Simulation summary

[PBEsol] Nb3WMo2, (010)-oriented slab, ~8 Å thick ({100} of the parent tetragonal lattice): N(E) within ~0.2 eV of E_F = 1.045 states/eV per atom
[PBEsol] monoclinic Ag2Zn3Ga2 in No. 12, (100) face, thickness t = 8.6 Å (remark: doubtful): N(E) within ~0.2 eV of E_F = 0.302 states/eV per atom
[r2SCAN+SOC] cubic Cs2BiF6 in No. 225, (111) face, thickness t = 16.1 Å (remark: doubtful: the average over energy may be far from the value at the Fermi level itself, and can even change the other way): N(E) within ~0.2 eV of E_F = 0.547 states/eV per atom
[r2SCAN+SOC] Mo5Ag in C2/m: N(E) within ~0.2 eV of E_F = 0.575 states/eV per atom